Calculated properties

## Cd2Hg2SeTe3 (space group R3m), Al substituting for Hg (next to 4 Te), 1 in 8
r2SCAN+D4 results
remark: doubtful: it includes the strain energy of another functional's geometry
ΔE$_{sub}$: -0.39 eV

## ordered Hg$_{0.5}$Zn$_{0.5}$Te (space group R3m, #160), Al-for-Zn substitution (Al$_{\mathrm{Zn}}$), 1 in 7
PBEsol+D3 results
remark: doubtful: it includes the strain energy of another functional's geometry
ΔE$_{sub}$: 0.80 eV

## tetragonal Pt$_{3}$Al (space group P4/mbm, #127), Ni-for-Pt substitution (Ni$_{\mathrm{Pt}}$) (site 1 of 3), 1 in 24
PBEsol results
ΔE$_{sub}$: 0.22 eV

## ordered LiTa$_{0.5}$Nb$_{0.5}$O$_{3}$ (space group R3, #146), W-for-Ta substitution (W$_{\mathrm{Ta}}$), 1 in 4
revPBE results
remark: doubtful: it includes the strain energy of another functional's geometry
ΔE$_{sub}$: 3.20 eV

## aluminium arsenide, Ge-for-As substitution (Ge$_{\mathrm{As}}$), 1 in 27
LDA results
remark: doubtful: it includes the strain energy of another functional's geometry
ΔE$_{sub}$: 1.95 eV

## ordered HfSe$_{0.5}$Te$_{1.5}$ (space group P3m1, #156), As-for-Te substitution (As$_{\mathrm{Te}}$) (site 3 of 3), 1 in 12
PET-MAD-S 1.6 (machine-learned potential) results
remark: doubtful: it includes the strain energy of another functional's geometry
ΔE$_{sub}$: 0.52 eV

## indium monoantimonide, Pb-for-In substitution (Pb$_{\mathrm{In}}$), 1 in 16
PBE results
remark: doubtful
ΔE$_{sub}$: 0.80 eV

## cementite-type Pd$_{3}$P, As-for-P substitution (As$_{\mathrm{P}}$), 1 in 8
PET-OMAD-S (machine-learned potential) results
ΔE$_{sub}$: 0.83 eV

## ThNi$_{2}$B$_{2}$C (space group I4/mmm, #139), Co-for-Ni substitution (Co$_{\mathrm{Ni}}$), 1 in 10
r²SCAN results
ΔE$_{sub}$: 0.27 eV

## ordered MoSe$_{0.25}$Te$_{1.75}$ (space group P3m1, #156), As-for-Te substitution (As$_{\mathrm{Te}}$) (site 3 of 7), 1 in 21
LDA results
remark: doubtful: it includes the strain energy of another functional's geometry
ΔE$_{sub}$: 0.56 eV

## Cd3Hg3Se2Te4 (space group P1), Au substituting for Hg (site 1 of 3), 1 in 6
r2SCAN+D3(BJ) results
ΔE$_{sub}$: 0.74 eV

## GaAlNAs (space group P3m1), Cd substituting for Al, under -1% of biaxial strain in the (0001) plane (on the ordered crystal's own axes), 1 in 9
LDA results
remark: doubtful
ΔE$_{sub}$: 2.21 eV

## SbVSe$_{4}$ (space group P$\bar{6}$m2, #187), Ti-for-vanadium substitution (Ti$_{\mathrm{V}}$), 1 in 4
PBE+D3(BJ) results
ΔE$_{sub}$: -1.10 eV

## TiSi$_{2}$C$_{3}$ (space group P3m1, #156), Hf-for-Ti substitution (Hf$_{\mathrm{Ti}}$) (site 1 of 2), 1 in 8
AM05 results
remark: doubtful: it includes the strain energy of another functional's geometry
ΔE$_{sub}$: 0.32 eV

## InAl$_{5}$N$_{6}$ (space group Cm, #8), Sn-for-Al substitution (Sn$_{\mathrm{Al}}$) (site 5 of 5), 1 in 15
SCAN results
remark: doubtful: it includes the strain energy of another functional's geometry
ΔE$_{sub}$: 5.57 eV

## ordered PbZr$_{0.5}$Ti$_{0.5}$O$_{3}$ (space group P4mm, #99), Bi-for-Pb substitution (Bi$_{\mathrm{Pb}}$), 1 in 6
PBEsol results
ΔE$_{sub}$: 1.55 eV

## A15 Mo3Os (space group Pm-3n), Au substituting for Os, 1 in 8
PBEsol results
ΔE$_{sub}$: 0.65 eV

## ordered W$_{0.5}$Mo$_{0.5}$S$_{1.5}$Se$_{0.5}$ (space group Pm, #6), Br-for-Se substitution (Br$_{\mathrm{Se}}$) (next to 2 Mo and 1 W), 1 in 4
rev-vdW-DF2 results
remark: doubtful: it includes the strain energy of another functional's geometry
ΔE$_{sub}$: 0.99 eV

## WReO$_{6}$ (space group P4/mmm, #123), vanadium-for-Re substitution, 1 in 4
PET-MAD-S 1.6 (machine-learned potential) results
ΔE$_{sub}$: -1.32 eV

## TiMoN$_{2}$ (space group P$\bar{3}$m1, #164), O-for-N substitution (O$_{\mathrm{N}}$), 1 in 18
vdW-DF-C09 results
remark: doubtful: it includes the strain energy of another functional's geometry
ΔE$_{sub}$: -1.53 eV

## Ge$_{2}$N$_{2}$O (space group Cm, #8), F-for-O substitution (F$_{\mathrm{O}}$), 1 in 6
SevenNet-l3i5 (machine-learned potential) results
ΔE$_{sub}$: 0.55 eV

## CdMg$_{5}$Te$_{6}$ (space group C2, #5), Sb-for-Mg substitution (Sb$_{\mathrm{Mg}}$) (site 3 of 3), 1 in 15
r2SCAN+D3(BJ) results
remark: doubtful: it includes the strain energy of another functional's geometry
ΔE$_{sub}$: 2.78 eV

## ordered GaTe$_{0.25}$Se$_{0.25}$S$_{0.5}$ (space group P3m1, #156), Bi-for-Se substitution (Bi$_{\mathrm{Se}}$), 1 in 4
PBE+D3(BJ) results
ΔE$_{sub}$: 2.12 eV

## ScAlIn$_{2}$O$_{6}$ (space group R3, #146), Zn-for-Al substitution (Zn$_{\mathrm{Al}}$), 1 in 4
SevenNet-0 (machine-learned potential) results
ΔE$_{sub}$: 4.95 eV

## cubic strontium titanium trioxide (space group Pm$\bar{3}$m, #221), Ga-for-Ti substitution (Ga$_{\mathrm{Ti}}$), 1 in 8
LDA results
ΔE$_{sub}$: 5.80 eV

## ordered Cd$_{0.5}$Zn$_{0.5}$S (space group P$\bar{4}$m2, #115), In-for-Cd substitution (In$_{\mathrm{Cd}}$), under -1.5% of biaxial strain in the (001) plane, 1 in 8
PBE results
ΔE$_{sub}$: 1.09 eV

## Al2PAs (space group P3m1), Ge substituting for P, under +1.2% of biaxial strain in the (0001) plane, 1 in 9
PBE results
ΔE$_{sub}$: 2.26 eV

## Na$_{4}$CaCS (space group P$\bar{6}$m2, #187), P-for-S substitution (P$_{\mathrm{S}}$), 1 in 4
PET-MAD-S 1.6 (machine-learned potential) results
ΔE$_{sub}$: 2.92 eV

## MgSe2O5 (space group Pbcn), S substituting for Se, 1 in 8
PBEsol results
ΔE$_{sub}$: -1.00 eV

## Ge$_{2}$Si (space group Pm, #6), Ga-for-Si substitution (Ga$_{\mathrm{Si}}$) (site 2 of 4), 1 in 8
r²SCAN results
ΔE$_{sub}$: 0.25 eV

## Sn2S3Se (space group Imm2), P substituting for Se, 1 in 4
PBE results
ΔE$_{sub}$: 1.74 eV

## NbWSe3Te (space group P3m1), Bi substituting for W, 1 in 4
r2SCAN+SOC results
remark: doubtful: it includes the strain energy of another functional's geometry
ΔE$_{sub}$: 3.31 eV